Simulation summary

| compound | space group | method | computed direct gap E_g,dir [eV] |
|---|---|---|---|
| HgSiN2 | I-42d, tetragonal | HSE | 2.364 |